Calculated properties

Within HSE06 hybrid DFT, the V3Ru5(100) surface in Pbam, orthorhombic (5.2 Å film) is found to have a workfunction of 4.37 eV.

Within HSE06 hybrid DFT, a (10-10) film of Au5Al (about 13 Å thick ({11-20} on the underlying hexagonal axes), with Hg for the outermost Au) is found to have a workfunction of 4.45 eV.

Within DFT-LDA, the (11-20) surface of MgTi5 in P-6m2 (8.8 Å film) is found to have a workfunction of 3.34 eV.

Within HSE06 hybrid DFT, the MoPd3(11-20) surface in R-3m, rhombohedral (6.9 Å film) is found to have a workfunction of 4.42 eV.

the Ba3Al2GeSi(010) surface in Imm2, orthorhombic (12.5 Å film) was studied in r2SCAN meta-GGA, where its workfunction equals 3.12 eV.

The (110) surface of NbCr in Pm-3m (6.5 Å film) was studied in r2SCAN+rVV10, where its workfunction equals 4.58 eV.

The (100) surface of Ga4P3Sb in I-42m (8.4 Å film) was studied in rev-vdW-DF2 (remark: doubtful: the cells may differ in a second way, such as a distortion that only some of them made, so their differences needn't come from the stated change), where its workfunction equals 4.86 eV.

A nanosheet of TaSiTe in P4/nmm, tetragonal (1 layer) was studied in r2SCAN+D3(BJ), where its workfunction equals 4.24 eV.

Within DFT (PBEsol), the ZrV2B2(100) surface in I4/mmm, tetragonal (8.5 Å film) is found to have a workfunction of 4.21 eV.

Within HSE06 hybrid DFT, the (0001) surface of Ni2CuSn4 in R-3m (8.6 Å film) is found to have a workfunction of 4.18 eV.

the Mn2AlSi(100) surface in I4/mmm, tetragonal (7.5 Å film) was studied in DFT (PBEsol), where its workfunction equals 4.63 eV.

the TiNiSi(10-10) surface in P-62m, hexagonal (10.5 Å film) was studied in HSE06 hybrid DFT, where its workfunction equals 3.56 eV.

Within r2SCAN+D3(BJ), the (110) surface of Ag7Al3 in Pmm2 (9.4 Å film) is found to have a workfunction of 4.48 eV.

The (101) surface of NbV4Mn5 in P4/mmm (8.5 Å film) was studied in r2SCAN+rVV10, where its workfunction equals 4.04 eV.

Within DFT (PBEsol), the Ti2Co2In(101) surface in P4/mbm, tetragonal (10.7 Å film) is found to have a workfunction of 3.82 eV.

Within DFT-LDA, the (110) surface of PuBi in Fm-3m (6.7 Å film) (remark: not the ground state) is found to have a workfunction of 3.80 eV.

Within HSE06 hybrid DFT, the (010) surface of AgCu9 in C2/m (7.2 Å film) is found to have a workfunction of 4.27 eV.

the CoAgCu4(110) surface in P4mm, tetragonal (7.3 Å film) was studied in HISS, where its workfunction equals 4.16 eV.

the Zr5Se4(001) surface in I4/m, tetragonal (7.2 Å film) was studied in r2SCAN meta-GGA, where its workfunction equals 3.35 eV.

Within r2SCAN meta-GGA, the Nb5AlSn2(101) surface in I4/mcm, tetragonal (9.2 Å film) is found to have a workfunction of 4.07 eV.

Within r2SCAN meta-GGA, a Nb substitutional on Mo in a sheet of molybdenum(IV) telluride (MoTe2) (1 in 12) is found to have a workfunction of 5.14 eV.

An I substitutional on S (site 2 of 3) in a sheet of MoVS3Se (16.7% I) was studied in r2SCAN+SOC (remark: doubtful), where its workfunction equals 5.93 eV.

the MnCoAlB2(010) surface in Amm2, orthorhombic (5.8 Å film) was studied in r2SCAN meta-GGA, where its workfunction equals 4.84 eV.

the AuAl(0001) surface in P63/mcm, hexagonal (7.1 Å film) was studied in optB88-vdW, where its workfunction equals 4.83 eV.

Within DFT (PBEsol), the Cr2Rh3Zn(101) surface in P4/mmm, tetragonal (8.5 Å film) is found to have a workfunction of 4.21 eV.

Within DFT (PBEsol), the Y6In2N(111) surface in Fm-3m, cubic (5.5 Å film) is found to have a workfunction of 3.66 eV.

The (100) surface of ScFe4As2 in P42/mnm (10.4 Å film) was studied in HSE06 hybrid DFT (remark: doubtful), where its workfunction equals 4.71 eV.

the Y2PtGa2(010) surface in C2/m, monoclinic (4.3 Å film) was studied in DFT (PBEsol), where its workfunction equals 3.65 eV.

Within BEEF-vdW, the (100) surface of TiCoAl in I4mm (7.0 Å film) is found to have a workfunction of 4.04 eV.

The (101) surface of La2PdGa10 in I4/mmm (4.3 Å film) was studied in DFT (PBEsol), where its workfunction equals 4.08 eV.

Within r2SCAN+D4, the CaCu4Zn2(101) surface in I4/mmm, tetragonal (11.7 Å film) is found to have a workfunction of 4.43 eV.

Within TASK, the Pt4Ag(001) surface in C2/m, monoclinic (6.0 Å film) is found to have a workfunction of 5.81 eV.